First-principles data

compound & symmetry & case & functional & remark & surface energy per unit area [J/m²] \\
\hline
monoclinic Al₅Ti & C2/m & (010) slab, 12.8 Å thick & HSE06 & doubtful: it includes the strain energy of another functional's geometry & 0.84 \\
tetragonal Al₃ZnBa & I4̄m2 & (100) slab, 13.4 Å thick & MACE-MPA-0 (machine-learned potential) & - & 0.72 \\
PdAgZn2 & Fm-3m & (110) surface, 8.7 Å film & HISS & doubtful: it includes the strain energy of another functional's geometry & 1.08 \\
orthorhombic ZrHf₂N & Pnna & (110) slab, 9.4 Å thick & PET-MAD-S 1.6 (machine-learned potential) & - & 2.21 \\
SmH2 & Fm-3m & (110) surface, 9.6 Å film & MACE-MPA-0 (machine-learned potential) & - & 1.04 \\
monoclinic lanthanum disilicate & C2/m & (110) slab, 11.4 Å thick & r2SCAN & - & 0.86 \\
trigonal TaHfN₂ & P3̄m1 & (101̄0) slab, 7.7 Å thick & r2SCAN & - & 1.78 \\
tetragonal NiMoTiHf & P4mm & (110) slab, 9.0 Å thick & PBEsol & - & 2.28 \\
tetragonal Al₃Fe₄Mn & P4/mmm & (110) slab, 7.9 Å thick & PET-OMat-S (machine-learned potential) & - & 2.10 \\
monoclinic PtRhSr₄ & C2/c & (001) slab, 11.1 Å thick & SevenNet-l3i5 (machine-learned potential) & - & 0.30 \\
monoclinic SrTeF₆ & C2/m & (100) slab, 8.9 Å thick & mBEEF & doubtful: it includes the strain energy of another functional's geometry & 0.18 \\
monoclinic InCu₃Ag₂ & Cm & (010) slab, 7.6 Å thick & r2SCAN & - & 1.08 \\
monoclinic MoW₅ & C2/m & (110) slab, 9.0 Å thick & EAM (force field) & - & 2.98 \\
tetragonal Cu₂Pd₃W & P4/mmm & (110) slab, 5.9 Å thick & EAM (force field) & - & 1.74 \\
tetragonal Ni₂ScP₂ & I4/mmm & (100) slab, 7.4 Å thick & vdW-DF-cx & doubtful: it includes the strain energy of another functional's geometry & 1.90 \\
tetragonal AuPdV & I4mm & (110) slab, 3.9 Å thick & MACE-MPA-0 (machine-learned potential) & - & 1.44 \\
Hf2PbC & P63/mmc & (11-20) surface, 5.0 Å film & r2SCAN & - & 1.99 \\
ZrAg4 & I4/m & (110) surface, 4.6 Å film & HSE06 & doubtful: it includes the strain energy of another functional's geometry & 1.11 \\
orthorhombic Hg₃SeTe₂ & Imm2 & (010) slab, 20.3 Å thick & PET-OMAD-S (machine-learned potential) & - & 0.14 \\
hexagonal CuMgSb & P6₃mc & (101̄0) slab, 3.7 Å thick & HSE06 & doubtful: it includes the strain energy of another functional's geometry & 0.81 \\
rhombohedral Al₂GaB₂As₅ & R3m & (112̄0) slab, 7.5 Å thick & rMS-RPBEl & doubtful: it includes the strain energy of another functional's geometry & 0.43 \\
cubic GaCoSc₂ & Fm3̄m & (110) slab, 6.8 Å thick & MACE-MPA-0 (machine-learned potential) & not the ground state & 1.28 \\
YSc2Al6 & P6/mmm & (10-10) surface, 20.1 Å film & HSE06 & doubtful: it includes the strain energy of another functional's geometry & 1.31 \\
tetragonal ZnRuSrP & P4/nmm & (100) slab, 11.8 Å thick & r2SCAN+D3(BJ)-ATM & - & 0.92 \\